Computed values

SbB<sub>3</sub>N<sub>4</sub> (Cm, no. 8) by rev-vdW-DF2 (remark: without LO-TO splitting) -> top optical phonon 1371 cm-1